Calculations on Ta2O5 (Cmmm) with PBEsol (remark: doubtful: two programs disagree under PBEsol) yield an εs of 123.6. As measured, Ta2O5 (phase not stated) has a static permittivity of 25 (bulk material). With PET-OMat-S+D3(BJ) (machine-learned potential), we obtain for CuGa3P2Te2 (P-4m2) a C44 of 44.51 GPa, a polycrystalline Poisson's ratio ν (Hill average) of 0.287, a polycrystalline longitudinal sound velocity of 4.596 km/s, a vt (polycrystal) of 2.513 km/s and an elastic-constant Debye temperature TD of 291.9 K. Calculations on W2MoTa (Fm-3m) with mBEEF yield a mean carrier speed at the Fermi energy of 8.171 10⁵ m/s. Calculations on Cd3ZnS2Te2 (Cm) with PBEsol (remark: doubtful) yield a hole effective mass (harmonic mean over directions) of 0.168 mₑ.